Simulation summary

## wurtzite GaN (P63mc), Sn on Ga's site next to a vacancy of N, net spin 1 μB at charge +1 and 0 μB at charge 0
hybrid DFT (HSE06) results
remark: such values missed their lab check
E(q = +1, Req of q = 0) − E(q = +1, Req of q = +1): 0.75 eV
Huang–Rhys factor on the q = +1 potential energy surface, starting from the q = 0 structure: 35
effective vibrational quantum ħΩ at charge +1 along the generalized coordinate Q between charge states +1 and 0: 18 meV
E(q = 0, Req of q = +1) − E(q = 0, Req of q = 0): 0.71 eV
Huang–Rhys factor on the q = 0 potential energy surface, starting from the q = +1 structure: 27
effective vibrational quantum ħΩ at charge 0 along the generalized coordinate Q between charge states +1 and 0: 22 meV

## dissociation of RuF3Cl⁻ into RuF2Cl and F⁻ in the gas phase
ωB97M-V//ωB97X-D3(BJ) results
remark: not checked against measurements
energy of dissociation at 0 K: 4.31 eV

## scandium–arsenic neutral-atom pair in isolation, lowest electronic state found, classical scattering, repulsive part of the potential, vs. center-of-mass energy
scalar-relativistic LDA results
remark: not checked against measurements
σm at 100 eV: 3.79 Å²
σm at 300 eV: 2.28 Å²
σm at 1000 eV: 1.13 Å²
σm at 3000 eV: 0.565 Å²

## Mo3Al (Pm-3n), antisite disorder, degree of long-range order η = 0.50, 1 for perfect order, 0 for a random alloy, no lattice vibrations, isotropic average
LDA + Kubo-Greenwood on PBEsol geometries results
remark: not checked against measurements
residual resistivity ρ0: 105 uOhm cm

## gaseous CoI, name: cobalt monoiodide
CCSD(T)//ωB97X-D3(BJ) results
remark: not checked against measurements
vertical IP: 8.26 eV
adiabatic ionisation energy: 8.26 eV

## aqueous-phase scission of the silicon–germanium bond in SiHF2-GeH3 (a molecular model for SiGe) by the F⁻ ion, 3 additional explicit water molecules, 1 M etchant, associative mechanism
ωB97M-V/C-PCM//B3LYP-D4 results
remark: this method missed its lab check; ωB97M-V's barriers for Ge and SiGe are far above those from measured etch rates
Gibbs free energy barrier at 25 °C (largest rise from the reactants or any preceding minimum): 42.9 kJ mol⁻¹
decadic logarithm of the Eyring–Polanyi rate per bond in s⁻¹ at 25 °C with etchant at 1 mol dm⁻³: 5.3

## amorphous Al2O3 with 7.2 F atoms/nm², Cl atom (bonded to Al, and to Al of the surface) of intact adsorbed AlMe2Cl, adsorbed at a surface density of 0.90 × 10¹⁴ per cm²
r2SCAN ΔSCF on r2SCAN+rVV10 geometries results
remark: its lab check passed, but had no case like this; one small patch, and a learned potential made the glass; the surface is metastable, as it has a lower form; a bond of the surface opens
Cl 2p3/2 BE (vs. E_vac of the adsorbate-free surface, one-point calibration to experiment): 205.85 eV

## rutile TiO2 with 2 Ti replaced by B and 1 oxygen vacancy in a supercell of 16 formula units, energetically most favorable arrangement found, stress-free (P1), referred to the ideal rutile cell with a ≤ b
PBEsol on r2SCAN+rVV10 geometries results
remark: this method missed its lab check
aa component of the electronic dielectric tensor: 6.38
relative permittivity at optical frequencies for E ∥ b: 6.48
high-frequency relative permittivity parallel to the c axis: 7.17

## a-InGaZnO4, O atom (of a hydroxyl; neighbours Zn at 2.04 Å (which has 4 O), In at 2.10 Å (4 O); H at 0.992 Å; 0.99 Å from the defect) at interstitial H (charge -1; as a hydroxyl; nearest metals Zn at 2.6 Å, Ga at 2.7 Å, In at 2.7 Å, Zn at 2.8 Å and Ga at 2.8 Å)
DFT (r2SCAN) results
remark: such values missed their lab check; a learned potential made the glass; metals trap two of the electrons, and in HSE06 such forms are almost never as stable as charge +1
¹⁷O NMR quadrupolar coupling parameter C_Q: 6.43 MHz
electric-field-gradient (EFG) asymmetry η: 0.57

## initially bare bixbyite In2O3(111) surface at an adsorbed HF coverage of 3.4 nm⁻², lateral cell area of 1.78 nm²
r2SCAN+rVV10 results
remark: a rebuilt layer, which a real surface needn't reach; from a provisional projection
mean H-O ICOHP for added hydrogen bonded to 1 O: -9.19 eV
ICOBI-derived mean bond order of H–O bonds formed by added H having 1 O in the first coordination shell: 0.77

## 4H-silicon carbide, Fe_{i}
hybrid DFT (HSE06) results
remark: a lower state may be missing; less sure for a partly filled d or f shell; a charge may not be stable; the host's gap may be too narrow; this method missed its lab check
(-/2-) CTL above the VBM: 2.88 eV
(-/2-) CTL below the CBM: 0.26 eV

## CdTe (cadmium telluride) (F-43m), Li on Cd's site at the intrinsic stacking fault on (111), in the q = -1 charge state
DFT (r2SCAN) results
net atomic charge of Li from Bader analysis, site nearest the fault plane: 0.88 e
nearest-neighbor distance of Li on the site nearest the fault plane: 2.756 Å
QTAIM charge of Li at a site remote from the fault: 0.88 e
shortest bond length of Li in the bulk-like region away from the fault: 2.75 Å

## amorphous phase of In-Ga-Zn-O with 2:3:1 cation stoichiometry, Ga atom (bonded to 5 O; 2.51 Å from the defect) at an O vacancy holding two H (charge +2; as one H on metal and a hydroxyl; the missing O was bonded to 1 In and 2 Ga; nearest metals Ga at 2.0 Å, In at 2.0 Å, Ga at 2.5 Å, Zn at 3.5 Å and Ga at 3.5 Å)
DFT (r2SCAN) results
remark: such values missed their lab check; a learned potential made the glass
gallium-71 quadrupolar coupling C_Q: -10.2 MHz
electric-field-gradient (EFG) asymmetry η: 0.74

## HF adsorbed on bare rutile TiO2(110), coverage 0.87 per nm², reacted: split into F (on Ti) and H (on O), 1 F-H bond opened
r2SCAN+rVV10 results
remark: not checked against measurements; depends on the slab's thickness
energy of reactive adsorption from the gas phase, negative for exothermic adsorption: -1.71 eV

## oxygen vacancy (V_O) close to the interface between amorphous Al2O3 and amorphous InGaZn4O7, 1.3 Å into the amorphous Al2O3 from interface 2, total charge +1, reaction: H in the O vacancy → the vacancy + H on a nearby anion
r2SCAN + harmonic transition-state theory results
remark: one path at one site in one model; only H's modes are counted; no tunnelling; not checked against measurements
H/D KIE for the forward step at 125 °C: 2.1
H/D KIE for the forward step at 400 °C: 1.7

## NiI/Ni(111)
rev-vdW-DF2 results
remark: this method missed its lab check
formation energy with Ni(s), HI(g) and H2(g) as reference states: -0.94 eV

## Mo (molybdenum) (Im-3m), free-standing 3 nm thick (100) film, 19 monolayers, 300 K, transport along [011]
PBEsol on rescaled r2SCAN geometries results
remark: not checked against measurements
ballistic electrical conductance per unit width with a rigid -0.2 eV shift of the Fermi level: 34.7 G₀/nm
ballistic electrical conductance per unit width with a rigid -0.1 eV shift of the Fermi level: 32.1 G₀/nm
ballistic electrical conductance per unit width with a rigid +0.1 eV shift of the Fermi level: 32.6 G₀/nm
ballistic electrical conductance per unit width with a rigid +0.2 eV shift of the Fermi level: 36.6 G₀/nm

## the reaction ScI2* + H* → ScI* + HI* on Al/Sc-terminated Al3Sc(111)
RPBE//rev-vdW-DF2 results
remark: this method puts whole depositions too far uphill
energy of reaction with all species adsorbed separately: 2.48 eV

## P2 adsorbed on Si-terminated Mo3Si(110)
r2SCAN+rVV10//rev-vdW-DF2 results
remark: the same calculation in rev-vdW-DF2 missed its lab check; a bond is so stretched that an adsorbate may be little more than its pieces
formation energy relative to PH3(g) and H2(g): -2.29 eV

## gaseous Co(tmeda), name: (tetramethylethylenediamine)cobalt
PBE0-D3(BJ)//ωB97X-D3(BJ) results
remark: not checked against measurements; a ground state's spin is unsure
adiabatic ionisation energy: 4.38 eV
EA_ad (anion is a loosely bound fragment complex): 0.17 eV

## gas-phase reaction VI4 + H2O → VI3(OH) + HI
r2SCAN-D4//PBE0-D3(BJ) results
remark: not checked against measurements; the barrier from the reactants' complex may be much higher
HTS − ΣH(separated reactants) at 298 K, one step: 33.8 kJ mol⁻¹

## solution-phase equilibrium [Cr(OH)2(H2O)4]⁺ ⇄ [Cr(OH)3(H2O)3] + H⁺ (solvent: water)
PBE0-D3(BJ)/SMD//B3LYP-D4 with 12 explicit outer waters results
remark: the same calculation in ωB97M-V/SMD missed its lab check; the method's mean absolute error on like measurements is 2.2 log units
acid ionization constant (pK_a) at 25 °C: 4.7

## single N-for-Ti substitution 1.1 Å under the mixed Si–Ti termination of Ti5Si3(0001), structural relaxation displaces nitrogen from the site
BEEF-vdW on rescaled rev-vdW-DF2 geometries results
remark: the same calculation in rev-vdW-DF2 missed its lab check on pure metals; not fully relaxed; a whole plane shifted sideways, so it may depend on the slab's size
energy change on replacing one titanium atom with nitrogen drawn from gaseous NH3 less 3/2 H2, the removed atom going to solid titanium: 2.51 eV
energy change on moving the impurity to this site from an equivalent site 3.8 Å below the surface: -1.07 eV

## the gas-phase dissociative ionization e⁻ + Lu(OH)2 → Lu(OH)⁺ + OH + 2 e⁻
PBE0-D3(BJ)//ωB97X-D3(BJ) results
remark: not checked against measurements
thermochemical threshold Eth(0 K): 11.02 eV

## reaction Cu(dmap)2* → Cu(CH3N(CH3)CH2C(CH3)O)(dmap)* + H* on Al-terminated θ-CuAl2(001), dmap: 1-dimethylamino-2-propoxide
harmonic transition-state theory on optB88-vdW//rev-vdW-DF2 results
remark: the same calculation in rev-vdW-DF2 missed its lab check on barriers; the barrier may be too low, as DFT didn't follow the whole path
log10 of the forward rate constant in s⁻¹ at 200 °C: 2.2
log10 of the forward rate constant in s⁻¹ at 300 °C: 4.2
log10 of the forward rate constant in s⁻¹ at 400 °C: 5.6
log10 of the reaction probability per incident gas molecule at 300 °C: 0.0

## RuCl2(CO)3···H pre-reaction complex for gas-phase abstraction leading to RuCl(CO)3 + HCl, S = 1/2
PBE0-D3(BJ)//ωB97X-D3(BJ) results
remark: not checked against measurements
298 K enthalpy referenced to the isolated reactants: -119.9 kJ mol⁻¹

## SiO* dissociation to O* and Si* on the Al-terminated RuAl(100) surface
rev-vdW-DF2 results
dTS(O-Si), breaking bond: 3.10 Å
magnitude of the TS imaginary frequency with the slab atoms held fixed: 112 cm^-1
Bader charge on the adsorbate in the transition state (net): -2.52 e
zero-point energy correction to the forward activation energy: -0.02 eV

## Cd_Sn in free-standing monolayer 1T-SnS2
hybrid DFT (HSE06) results
remark: a lower bound, as the guest's own compounds aren't counted; not checked against measurements
uncharged-defect formation energy (Sn-rich, μ_Cd from bulk hcp Cd): 1.77 eV
uncharged-defect formation energy (S-rich, μ_Cd from bulk hcp Cd): 0.41 eV

## IrAl (Pm-3m), free-standing 0.64 nm thick (110) film, 3-atomic-layer slab, ordered Cl adsorption on the top side at a coverage of 7.9 × 10¹⁴ atoms/cm², conduction along [001] at 300 K
RPBE on rescaled r2SCAN geometries results
remark: not checked against measurements; the adsorbed atoms are so close that they probably repel and overlap
ballistic conductance per unit width G/W: 6.98 G₀/nm
Sharvin conductance per unit area: 0.842 ×10¹⁵ S/m²
ballistic conductance per unit area relative to bulk: 2.44
conductivity ratio σ/σ_bulk assuming equal, constant relaxation times: 2.10
ballistic conductance ratio G/G_clean (same crystallographic direction): 0.808

## rutile tin dioxide (P42/mnm), Cu_{Sn}, atoms exchanged with reservoirs of the pure elements
rev-vdW-DF2 with HSE06 band edges results
remark: not checked against measurements
formation energy with the Fermi level at midgap: 5.68 eV
equilibrium charge state for a mid-gap Fermi level: -1 e

## the gas-phase dissociative electron attachment e⁻ + TaBr2 → TaBr + Br⁻
ωB97M-V//ωB97X-D3(BJ) results
remark: not checked against measurements; includes a large, rough spin-orbit shift; a ground state's spin is unsure
thermochemical threshold Eth(0 K): 0.97 eV

## diamond cubic silicon (Fd-3m), (Si_{i}–Bi_{Si}) defect complex, charge -1, atom: Si with 3 Si at 2.28 to 2.34 Å and 1 Bi at 2.52 Å, part of the defect
r2SCAN ΔSCF results
remark: such values missed their lab check; one k-point can split like atoms by about 0.3 eV; the frozen core may make Si's shifts 10 to 20% too large
Si 2p core-level shift relative to the perfect crystal: -0.73 eV
Si 2p BE shift due to initial-state effects, relative to the perfect lattice: -0.54 eV
screening contribution to the Si 2p binding-energy shift with respect to the pristine crystal: -0.19 eV